Calculated properties

According to RPBE//rev-vdW-DF2, the reaction SiH2I2* → SiH2I* + I* on Ni-terminated δ-Ni2Si(100) (axes b < a < c) precovered with 5.7 I per nm² (1.05 nm² of surface per periodic cell) (remark: an adsorbed state may be short-lived; a lower path, on which other bonds change too, may exist; the reactant is unbound in this method, so this means little) has an intrinsic activation energy of the surface step, from the adsorbed reactant of 1.06 eV.
According to PBEsol on HSE06 geometries, copper incorporated on the germanium sublattice in tetragonal GeO2 (charge -2, spin 1/2, about C2h symmetry, nucleus: Ge with 6 O at 1.83 to 1.96 Å, 3.38 Å from the atom with the most spin, mean of 2 alike) (remark: the sign means little, as η is near 1) has a ⁷³Ge quadrupolar coupling constant of -8.57 MHz.
At the HSE06 at r2SCAN's lattice level, Si on Zr's site next to Sr on Zr's site in monoclinic ZrO2 (P21/c) (charge -2, C1 symmetry, local vibrational mode: the highest of 3, mainly a stretch of O-Si) (remark: its lab check passed, but had no case like this; the structure may be metastable in r2SCAN) shows a harm. freq. of 992 cm^-1.
According to DD-r2SCAN, hydrogen in an interstitial position complexed with manganese incorporated on the gallium sublattice in wurtzite GaN (spin magnetic moments of 4 and 5 μB in charge states +1 and 0, respectively) (remark: such values missed their lab check) has a lattice relaxation energy in charge state +1, starting from the relaxed structure of charge state 0 of 0.67 eV, a mean number of phonons emitted (Huang–Rhys factor) on relaxing in charge state +1 from the charge 0 geometry of 14, an effective phonon energy ħΩ in charge state +1, along the +1/0 configuration coordinate of 41 meV, a lattice relaxation energy in charge state 0, starting from the relaxed structure of charge state +1 of 0.76 eV, a mean number of phonons emitted (Huang–Rhys factor) on relaxing in charge state 0 from the charge +1 geometry of 16 and an effective phonon energy ħΩ in charge state 0, along the +1/0 configuration coordinate of 42 meV.
At the GGA-PBEsol level, polar orthorhombic (Pca21) ZrO2 with Ca on 6.25% of the cation sites and Nb on 12.5% of the cation sites (stress-free, one quasi-random Zr26Nb4Ca2O64 cell, uniform polarization reversal with the polar and spacer layers swapping roles) (remark: the same calculation in r2SCAN+rVV10 missed its lab check; real films switch at far lower fields) shows an intrinsic coercive field from the maximum slope of the switching path, forward of 8.0 MV/cm and an intrinsic coercive field from the maximum slope of the switching path, backward of 9.0 MV/cm.
According to HSE, Y on Zn's site in MgZnSe2 (P-4m2) (an ordered alloy, with the pure elements as reservoirs) (remark: a hybrid suits this metal reservoir poorly; not checked against measurements) has an E_form (EF at midgap) of -2.02 eV, a q minimizing the formation energy E_f(q) at EF = Eg/2 above the VBM of 1 e and a formation energy E_f of the defect with charge +1 for a Fermi level at the top of the valence band of -3.50 eV.
According to HSE06 on r2SCAN+rVV10 geometries, an O-site vacancy at the (010)-plane 180° domain wall in Pca2₁ orthorhombic Hf0.5Zr0.5O2 (with the tetragonal pattern kept and the polar layers in register, cations ordered in planes that alternate along c, at -1% biaxial strain across the polar axis, charge 0, defect at (0.25, 0.75, 0.25) of the non-polar parent's cell, 3-fold O site, one defect per 53 Å² of wall, wall moving with oxygen staying in its cation tetrahedron) (remark: not checked against measurements; the wall slides freely from some places) has a largest overall uphill energy for the domain wall to get past the defect, easier of the two directions of 0.218 eV and an overall energy barrier for the domain wall to pass the defect, harder direction of 0.224 eV.
At the harmonic transition-state theory on r2SCAN+rVV10//rev-vdW-DF2 level, the reaction Si3H8* → SiH3SiHSiH3* + H* on Si-terminated Mo5Si3(110) (remark: the same calculation in rev-vdW-DF2 missed its lab check on barriers; it probably has a faster way to split; a reactant or product has no intact minimum) shows a log10 of the reverse rate coefficient in s⁻¹ per surface site at 300 °C, for unit coverages of the reacting species of 1.2.
According to harmonic transition-state theory on optB88-vdW//rev-vdW-DF2, the reaction Si2H6* → SiH3SiH2* + H* on Co/Si-terminated CoSi(100) precovered with 1.9 (EtCp) per nm² (1.56 nm² cell) (remark: the same calculation in rev-vdW-DF2 missed its lab check on clean surfaces' barriers) has a log10 of the reverse rate coefficient in s⁻¹ per surface site at 300 °C, for unit coverages of the reacting species of 8.0 and a base-10 logarithm of the reaction probability per incident gas molecule at 300 °C, if not blocked by the layer of 0.0.
At the HSE level, silver in an interstitial position in ferroelectric LiTaO3 (μi = μi(pure element) for every species) (remark: a lower state may be missing; an unsure finite-size correction; not checked against measurements) shows a formation energy E_f of the defect with charge +5 for a Fermi level at the top of the valence band of -5.28 eV.
According to optB88-vdW//rev-vdW-DF2, the step Ta(CH2)* → Ta* + CH2* on the N-terminated ε-TaN(10-11) face (remark: this method puts whole depositions too far uphill) has a reaction energy with each species adsorbed separately of 0.36 eV.
At the DD-PBE0 on r2SCAN geometries level, an excess Rh atom in non-crystalline In2O3 (q = +3 e, Fermi level in mid-gap, arithmetic mean over the global-minimum sites of the cells) (remark: not checked against measurements; a learned potential made the glass; charge or spin leaves the guest in some cells; an electronic state is unsure) shows a solution energy relative to a free Rh atom of -7.05 eV.
According to GGA-PBEsol, the band of the O-H stretch of hydrogen-bonded OH bonded to Si (one mode per cell) at the reacting site before the step O-Ru(C5H5)* + H2O → O-Ru(OH)* + CpH (earlier: RuCp2 binds at O-H and loses Cp as CpH) on α-cristobalite SiO2(101) with 4.9 single silanols per nm² (1.6 nm² cell) has a bond length averaged over the stretching bonds of 0.996 Å.
According to rev-vdW-DF2, RuH2(PF3)4/RuAl(110) with mixed Al/Ru termination (remark: a pose with a barely broken bond is lower; some starts fell apart, so it may be short-lived) has a ΔE_ZPE upon adsorption of -0.08 eV, a net Bader charge of the adsorbate of -0.46 e, a ΔΦ (after minus before adsorption) at one adsorbate per 1.77 nm² of 0.07 eV and a highest adsorbate normal-mode frequency (harmonic approximation) of 1197 cm^-1.
According to r2SCAN+rVV10 with HSE06 band edges, copper incorporated on the germanium sublattice in triclinic Ge4SeS3 (P-1) (at the 2i position of the ordered alloy, a site surrounded by 2 S and 1 Se atoms at 2.48 Å on average) (remark: this method missed its lab check) has a maximum stable charge state of 0.00 e.
At the r²SCAN level, the (100) surface plane of cubic aluminum nitride (AlN) (F-43m) (N atom 0.74 Å beneath the outermost atom of a slab with a stepped cut, thickness 19.7 Å, in-plane cell 6.18 Å × 6.18 Å) (remark: may depend on the slab's thickness) shows a Bader effective charge Q of -2.32 e and a minimum N-Al distance of 1.78 Å.
At the ωB97M-V//ωB97X-D3(BJ) level, the gas-phase protolysis GeH(OCH3)3 + CH3OH → Ge(OCH3)4 + H2 shows a κ_Eck at 100 °C for the highest-lying TS of 4.1, a κ_Eck at 200 °C for the highest-lying TS of 2.2, a κ_Eck at 300 °C for the highest-lying TS of 1.7 and a κ_Eck at 400 °C for the highest-lying TS of 1.4.
At the PBEsol on HSE06 geometries level, F on O's site next to In on Hf's site in monoclinic HfO2 (P21/c) (charge -1, spin 1/2, on the O site with 3 Hf at a mean 2.08 Å, about C1 symmetry, nucleus: In with 6 O at 2.16 to 2.41 Å and 1 F at 2.28 Å, part of the defect and with the most spin) (remark: this charge is never the stable one; the isotropic part lacks core polarization) shows a ¹¹⁵In isotropic hyperfine constant of 11201 MHz and a b(¹¹⁵In) (A∥ = a + 2b) of 9.77 MHz.
At the r2SCAN ΔSCF on r2SCAN+rVV10 geometries level, an Al atom (bonded to O and 2 C, and to N of the surface) of intact adsorbed AlMe2(OiPr) on NH-terminated TiN(111) (1 ML of NH on the sites of the next N layer) (areal coverage of 1.08 per square nanometer) (remark: its lab check passed, but had no case like this; an idealized termination; its calibration, in a metal, may not carry over; the hole is probably overscreened in this small cell) shows an Al 2p3/2 binding energy (referenced to the Fermi level, calibrated to one measured line) of 73.13 eV.
According to harmonic transition-state theory on r2SCAN+rVV10//rev-vdW-DF2, Mo(CH3NCH2)(ads) → Mo(ads) + CH3NCH2(ads) on Mo3Si(110), Si termination, Si precoverage 17.7 nm⁻² (1.35 nm² of surface per periodic cell) (remark: the same calculation in rev-vdW-DF2 missed its lab check on clean surfaces' barriers; the surface itself rearranges; the barrier may be too high, as the path starts above the reactants' lowest state; the search may have missed a lower arrangement of the layer; only an estimate, as no saddle converged) has a log10 of the forward rate constant in s⁻¹ at 200 °C of -3.2, a log10 of the forward rate constant in s⁻¹ at 300 °C of -0.2 and a log10 of the forward rate constant in s⁻¹ at 400 °C of 1.9.
At the r²SCAN level, an O atom (neighbours Ga at 1.90 Å (which has 4 O), Zn at 2.01 Å (4 O), Zn at 2.06 Å (4 O), Zn at 2.12 Å (4 O)) in a-Ga-Zn-O (cation ratio Ga:Zn = 1:1) (sample 8, generated by quenching, no defect introduced) (remark: not checked against measurements; a learned potential made the glass) shows an O 1s binding energy shift without final-state effects, relative to the O average in the defect-free film of 0.39 eV.
According to binary-encounter-Bethe (BEB) theory on G0W0 levels//ωB97X-D3(BJ), gaseous CrCp2 (name: bis(cyclopentadienyl)chromium) (remark: not checked against measurements) has a total electron-impact ionization cross section at 8 eV of 0.440 Å², a total electron-impact ionization cross section at 10 eV of 1.57 Å², a total electron-impact ionization cross section at 12 eV of 3.25 Å², a total electron-impact ionization cross section at 15 eV of 6.53 Å², a total electron-impact ionization cross section at 20 eV of 12.5 Å² and a total electron-impact ionization cross section at 30 eV of 21.2 Å².
According to r2SCAN+rVV10, the polar Pca2₁ phase of Hf0.5Zr0.5O2 with 3.12 cat.% Ba and 6.25 cat.% Ta (fully relaxed, single Zr15Hf14Ta2BaO64 SQS) has a Born effective charge Z* of Ta (average) of 6.25 e, a Born effective charge Z* of Hf (average) of 5.27 e, a Born effective charge Z* of Zr (average) of 5.33 e, a Born effective charge Z* of Ba (average) of 2.92 e and a Born effective charge Z* of O (average) of -2.64 e.
According to r2SCAN + T-matrix and Boltzmann transport, tungsten incorporated on the indium sublattice in rhombohedral zinc indium gallium oxide (ZnInGaO4) (R3m) (ordered model, q = +2, 1 unpaired electron(s), no phonon–free-carrier scattering, direction-averaged) (remark: this method missed its lab check on dopants that give free carriers; the defect's scattering is probably a little low; leaves out scattering by the defect's spin or reorientation; the change in the bonds probably reaches beyond the atoms calculated; the real, disordered material conducts heat much less well) has a defect concentration nd that lowers κL by 10% at 300 K of 2.3e+19 cm⁻³ and a defect concentration nd that lowers κL by 50% at 300 K of 5.1e+20 cm⁻³.
According to RPBE on r2SCAN geometries, scandium impurity atoms dissolved in cubic W (Im-3m) (remark: the same calculation in r2SCAN missed its lab check on differences between solutes) has an activation energy for vacancy-mediated diffusion at equilibrium, referenced to the most stable site of 4.84 eV.
At the HSE06 ΔSCF level, an added B atom (bonded to 3 C at 1.64 to 1.66 Å; 1.2 Å into the 4H-SiC from the interface at the Si face (0001) of 4H-SiC) at a Si dangling bond (backed by three C) with B in place of the Si (charge 0; 1.2 Å into the 4H-SiC from the interface at the Si face (0001) of 4H-SiC) in a stack of SiO2/4H-SiC stack with (0001) and (000-1) interfaces (remark: atoms' shifts narrowly missed their lab check; one small model of the interface) shows a B 1s core-electron binding energy (CEBE) from the 4H-SiC VBM, with one-line calibration to experiment of 188.84 eV.
According to ωB97X-D3(BJ), the gas-phase reaction of SiH(N(CH3)2)3 and BH3 yielding SiH2(N(CH3)2)2 and BH2N(CH3)2 has a newly formed Si–H bond distance in product 1 of 1.49 Å, a Si-H Mayer BO (bond formed, product 1) of 0.94, a Hirshfeld atomic charge of silicon in product 1 of 0.38 e, a B–N internuclear separation for the new bond in the second-listed product of 1.39 Å, a MBO(B–N) for the new bond in the second product of 1.45 and a charge on the boron centre in the second product by Hirshfeld partitioning of 0.10 e.
According to LAK on r2SCAN geometries, Al-substituted CdTe (F-43m, 6.25% Al occupancy on the Cd site, 9.0×10²⁰ cm⁻³) (ordered neutral dopants, r2SCAN+rVV10 lattice parameters of the pristine host, spin-orbit coupling neglected) (remark: not checked against measurements) has a number of delocalised electrons contributed per dopant of 1.
According to r2SCAN ΔSCF on r2SCAN+rVV10 geometries, a W atom (bonded to 6 F, and to Co of the surface) of intact adsorbed WF6 on clean Co(0001) (areal coverage of 1.19 per square nanometer) (remark: not checked against measurements; partly dissociated, with a bond stretched by over 18%; about the mean of a spin-split line; less sure for a transition metal in a compound) has a shift in W 4f7/2 core ionisation energy (binding energy plus adsorbate-free surface work function) relative to tungsten attached to 6 F in WF6 gas of -7.05 eV, a tungsten 4f7/2 chemical shift (initial-state part, relative to tungsten bonded to 6 F in WF6 vapour, after adding the work function of the surface without adsorbates) of -2.41 eV and a final-state (FS) term of the W 4f7/2 CLS (ref. W bound to 6 F in WF6 gas, adsorbate-free surface WF added) of -4.64 eV.
At the rev-vdW-DF2//r2SCAN+rVV10 level, the removal of one surface atom as CF(g) on initially bare diamond(100), with symmetric dimers (2×1), after adsorbing 1.0 HF per nm² (simulation cell with a 1.01 nm² cross-section parallel to the surface) (remark: not checked against measurements; an upper bound; its electronic state is in doubt; r2SCAN+rVV10's magnetism here may be an artefact) shows an energy required for removal at the least strongly held site found, any ligands being taken from the surface of 8.59 eV.
At the r²SCAN level, an In atom (bonded to 5 O; to 6 O without the defect; 3.59 Å from the defect) at an O vacancy with one H 2.3 Å away (charge -1; as H on metal; the missing O was bonded to 4 In; the metals nearest to the vacant site are Ga at 1.6 Å, In at 2.2 Å, In at 2.3 Å, In at 2.6 Å and In at 3.7 Å) in a-In-Ga-O (cation ratio In:Ga = 3:1) (remark: not checked against measurements; a learned potential made the glass; it may ionize in a larger cell; metals trap two of the electrons, and in HSE06 such forms are almost never as stable as charge +1; without the cell's charged background, about 0.2 eV higher per unit of positive charge; with the core hole its sign may differ) shows an In 1s binding energy shift without final-state effects, relative to the In average in the defect-free film of 0.12 eV and an initial-state chemical shift of the In 1s XPS binding energy from the same atom's defect-free value of 0.17 eV.
At the HSE06 on r2SCAN geometries level, an O atom (bonded to 3 Ga; 3.06 Å from the defect) at interstitial H (charge -1; as H on metal; nearest metals Ga at 1.6 Å, Ga at 1.9 Å, Ga at 2.9 Å, Ga at 3.0 Å and Ga at 3.4 Å) in amorphous Ga2O3 (a-Ga2O3) (remark: such values missed their lab check; a learned potential made the glass; usually not the lowest form at this charge; includes a lasting rearrangement of the glass) shows a C_Q(¹⁷O) of 5.98 MHz.